DFT results

Compound, Symmetry, Case, Method, Remark, Result
SF6 on the bare p(2×2)-reconstructed Si(100) surface with buckled dimers, -, "coverage 0.85 per nm², intact", r²SCAN+rVV10, "at best metastable, as a reacted form is lower in r2SCAN+rVV10", deformation energy of the surface 0.00 eV; deformation energy of the adsorbate 0.00 eV; interaction energy of the deformed adsorbate and surface -0.26 eV; nonlocal dispersion term of the adsorption energy -0.20 eV
non-crystalline In–Ga–Zn oxide with [In]:[Ga]:[Zn] = 2:1:1, -, "H atom (neighbours Zn at 1.66 Å (which has 3 O), Zn at 1.77 Å (2 O), In at 2.31 Å (4 O); nearest O at 2.69 and 2.71 Å) at an O vacancy holding one H (charge -1; as H on metal; the missing O was bonded to 2 In and 2 Zn; nearest metals Zn at 1.5 Å, Zn at 2.1 Å, In at 2.5 Å, In at 2.5 Å and In at 2.9 Å)", HSE06 on r²SCAN geometries, "such values missed their lab check, which had only other elements; a learned potential made the glass; it may ionize in a larger cell; metals trap two of the electrons, and in HSE06 such forms are almost never as stable as charge +1; includes a lasting rearrangement of the glass", quadrupole coupling C_Q of ²H 0.048 MHz; field-gradient asymmetry η 0.81
an isolated pair of neutral Ni and Re atoms, -, "lowest electronic state found, classical scattering by the repulsive part of the potential, by centre-of-mass energy", scalar-relativistic LDA, not checked against measurements, momentum-transfer cross section (at 100 eV) 3.99 Å²; momentum-transfer cross section (at 300 eV) 2.66 Å²; momentum-transfer cross section (at 1000 eV) 1.57 Å²; momentum-transfer cross section (at 3000 eV) 0.886 Å²
unimolecular gas-phase decomposition of CoH(CO)3 to CoH(CO)2 + CO, -, -, B2GP-PLYP-D3(BJ)//ωB97X-D3(BJ), not checked against measurements; the double hybrid and the other functionals disagree, bond dissociation energy at 0 K 2.54 eV
second intermediate in the aqueous cleavage of the Si-N bond of Si(NH2)2(OH)-NHSiH3 (a cluster model of silicon nitride) by F⁻, -, "3 further explicit waters, etchant at 1 mol/L, associative path; at this point: adduct", B3LYP-D4/C-PCM, -, Si-N distance (bond to the leaving group) 2.163 Å; Si-F distance (new bond) 1.701 Å; angle between the new bond and the bond to the leaving group 179 degrees
tungsten disilicide, I4/mmm, "random substitution of silicon by boron, 5.8 per 100 lattice sites, or 9% of the Si sites, atoms at rest, averaged over directions", LDA + Kubo-Greenwood on PBEsol geometries, "not checked against measurements; over 15% unsure, as the sampled cells differ; the extrapolation to zero broadening is over 20% unsure; the host has few or slow carriers, so it may be off severalfold", residual resistivity 25.4 μΩ cm; residual resistivity per defect concentration 4.4 μΩ cm per % of sites
amorphous ternary oxide containing indium and gallium in a mole ratio of 1 to 1, -, "O atom (neighbours Ga at 1.88 Å (which has 4 O), Ga at 1.93 Å (5 O), Ga at 1.98 Å (5 O)), defect-free, quenched sample 2", r²SCAN ΔSCF, not checked against measurements; a learned potential made the glass, core-level O 1s binding-energy shift (relative to its element's mean in the defect-free film) 0.63 eV
amorphous Ga2O3, -, "Ga atom (bonded to 6 O; to 5 O without the defect; 3.78 Å from the defect) at an O vacancy holding two H (charge 0; as two H on metals; the missing O was bonded to 3 Ga; nearest metals Ga at 1.7 Å, Ga at 1.9 Å, Ga at 2.1 Å, Ga at 2.9 Å and Ga at 3.2 Å)", r²SCAN, not checked against measurements; a learned potential made the glass; with the core hole its sign may differ, initial-state Ga 1s binding-energy shift (relative to its element's mean in the defect-free film) -0.04 eV; initial-state Ga 1s binding-energy shift (relative to the same atom without the defect) 0.08 eV
"bare NiSi(010), in the setting Pnma, whose b is the shortest axis", -, "O atom (bonded to Ru, and to Si of the surface; one of 3 alike) of intact adsorbed RuO4, coverage 0.89 per nm²", r²SCAN+rVV10, "the thin slab distorts; the surface is metastable, as it has a lower form; partly dissociated, with a bond stretched by over 18%; at best metastable, as a reacted form is lower", bond length O-Ru 2.02 Å; bond length O-Si (to the surface) 1.61 Å; height above the adsorbate-free surface's top heavy atom 1.7 Å
"(0001)-oriented α-Al2O3 with a hydroxylated surface, 15.3 bridge-bonded OH per nm²", -, "reaction O-SiMe3* + H2O → O-H* + SiMe3(OH) (inhibitor's displacement; following O-H* + SiMe3(NMe2) → O-SiMe3* + HNMe2; the grafted Si is bonded to one O of the surface), 1.37 nm² cell", HSE06-D3(BJ)//r²SCAN+rVV10, not checked against measurements; other bonds change too, "reaction energy (from the separated reactants to the separated products) 0.27 eV; reaction energy (from the separated reactants to the adsorbed products, before desorption) -0.68 eV; desorption energy of the gaseous product 0.95 eV"
Ni(CO)4 on the Al/Ni-terminated (110) surface of NiAl at an initial CH3 coverage of 5.3 nm⁻², -, 0.94 nm² cell, optB88-vdW//rev-vdW-DF2, the same calculation in rev-vdW-DF2 missed its lab check on clean surfaces; the layer rearranges into a lower form than its reference, adsorption energy (negative if bound) -0.62 eV
amorphous ternary oxide containing indium and zinc in a mole ratio of 1 to 3, -, "In atom (bonded to 6 O; to 5 O without the defect; 2.48 Å from the defect) at interstitial H (charge -1; as a hydroxyl; nearest metals Zn at 2.2 Å, Zn at 2.3 Å, In at 2.5 Å, In at 2.6 Å and In at 2.6 Å)", r²SCAN, "not checked against measurements; a learned potential made the glass; it may ionize in a larger cell; metals trap two of the electrons, and in HSE06 such forms are almost never as stable as charge +1; includes a lasting rearrangement of the glass; without the cell's charged background, about 0.2 eV higher per unit of positive charge; with the core hole its sign may differ", initial-state In 1s binding-energy shift (relative to its element's mean in the defect-free film) 0.09 eV; initial-state In 1s binding-energy shift (relative to the same atom without the defect) -0.20 eV